Computed values

crystal, space group, functional, "E_mix (ref. InAs and InSb, both F-43m) [meV per atom]"
cubic ordered InSb0.25As0.75, P-43m, PBE, 17.28